| Formula | Symmetry | Method | Remark | Result |
|---|---|---|---|---|
| Mg3Ag4Al4 | Immm | r2SCAN meta-GGA | metallic, and in good metals electrons carry most of the heat | Pugh ratio (K/G) 3.10; longitudinal speed of sound 4.69 km/s; vt 2.22 km/s; vm 2.50 km/s; Debye temperature θD 280 K; κ_min 0.72 W m-1 K-1 |
| LiB6O9F | Pna2_1, #33 | r2SCAN meta-GGA | - | mean Bader atomic volume of lithium 3.1 Å3; mean Bader atomic volume of boron 1.5 Å3; mean Bader atomic volume of oxygen 16.3 Å3; mean Bader atomic volume of fluorine 16.5 Å3 |